DFT results

Formula, Symmetry, System, Functional, Remark, Result
CsCl-type AlFe, -, "Cu_Al, 1 in 16", GGA-PBEsol, -, density of states within about 0.4 eV of the Fermi level 1.155 states/eV per atom; spin polarisation near the Fermi level -47.31 %; largest spin moment on one atom 1.156 μB
AuBaMg₂Pt, I4mm, "neutral Cᵢ, 25-atom cell", LDA, -, density of states within about 0.4 eV of the Fermi level 0.405 states/eV per atom
F₅Nb₂, Im-3m, "neutral V_Nb, 42-atom cell", HSEsol, "doubtful: the average over energy may be far from the value at the Fermi level itself, and can even change the other way", density of states within about 0.4 eV of the Fermi level 0.199 states/eV per atom
Hf2CSb, R-3m, "Ge substituting for Sb, 1 in 7", r2SCAN+SOC, -, density of states within about 0.4 eV of the Fermi level 0.491 states/eV per atom
B₆Y, Pm-3m, -, optB88-vdW+U, -, density of states within about 0.4 eV of the Fermi level 0.123 states/eV per atom
Al₆Ga₂Sr, P4/mmm, "Ge_Al (site 2 of 3), 1 in 24", r2SCAN+rVV10, -, density of states within about 0.4 eV of the Fermi level 0.402 states/eV per atom
Au₄Cu₂LiZn₂, C2/m, -, r²SCAN, -, density of states within about 0.4 eV of the Fermi level 0.250 states/eV per atom; energy of mixing from Au4Cu2Zn3 and Au4Cu2Li3 in the C2/m structure -10.01 meV/atom
TaHf2S4TeSe, Cm, -, MS0, -, density of states within about 0.4 eV of the Fermi level 0.450 states/eV per atom
LaPt₂SiZn, P4/nmm, "neutral Pt_Si, 30-atom cell", r²SCAN, -, density of states within about 0.4 eV of the Fermi level 0.578 states/eV per atom
AlBa₃O₉Sn₂, P-3m1, "neutral V_O (next to 2 Sn), 30-atom cell", GGA-PBEsol, -, density of states within about 0.4 eV of the Fermi level 0.064 states/eV per atom
Co₂PtV, R-3m, -, r²SCAN, doubtful, density of states within about 0.4 eV of the Fermi level 0.673 states/eV per atom; spin polarisation near the Fermi level -49.97 %; largest spin moment on one atom 1.754 μB
Au₃In₅Sn, P3m1, -, GGA-PBEsol, -, density of states within about 0.4 eV of the Fermi level 0.338 states/eV per atom
Ir₃W, Pm-3m, -, v2-sregTM, -, density of states within about 0.4 eV of the Fermi level 0.763 states/eV per atom
antiperovskite Sc3InN, Pm-3m, "Lu substituting for In, 25% Lu", LDA, "doubtful: the average over energy may be far from the value at the Fermi level itself, and can even change the other way", density of states within about 0.4 eV of the Fermi level 0.801 states/eV per atom
AsTe₂Y₃, P-3m1, "neutral V_Te, 54-atom cell", HISS, -, density of states within about 0.4 eV of the Fermi level 0.397 states/eV per atom
Hf4GaN2, P21/m, "neutral N-on-Ga antisite, 28-atom cell", HSE06, -, density of states within about 0.4 eV of the Fermi level 0.229 states/eV per atom
Bi2Te3-type In₂Te₃, -, -, rVV10, -, density of states within about 0.4 eV of the Fermi level 0.406 states/eV per atom
AgCu₈NiPt₂, P2/m, "neutral Cu_Pt, 24-atom cell", HSE06, -, density of states within about 0.4 eV of the Fermi level 0.258 states/eV per atom
Au₂Ba₇In₂, C2/m, -, GGA-PBEsol, "doubtful: the average over energy may be far from the value at the Fermi level itself, and can even change the other way", density of states within about 0.4 eV of the Fermi level 1.012 states/eV per atom
Li₂MnS₄Sc, P2/m, "neutral V_S (next to 3 Li, 2 Mn and 1 Sc), 32-atom cell", GGA-PBEsol, -, density of states within about 0.4 eV of the Fermi level 0.216 states/eV per atom; spin polarisation near the Fermi level 36.60 %; net spin moment of the cell 18 μB; largest spin moment on one atom 4.102 μB
YNi3Cu9, P-1, -, r²SCAN, -, density of states within about 0.4 eV of the Fermi level 0.501 states/eV per atom
ZrAu, P4/mmm, -, r²SCAN, -, density of states within about 0.4 eV of the Fermi level 0.956 states/eV per atom
Nb4AlB, P4/mcc, "neutral Nb vacancy, 24-atom cell", r²SCAN, -, density of states within about 0.4 eV of the Fermi level 0.625 states/eV per atom
B₄CrW₃, P1, "C_B (site 4 of 4), 1 in 16", GGA-PBEsol, -, density of states within about 0.4 eV of the Fermi level 0.451 states/eV per atom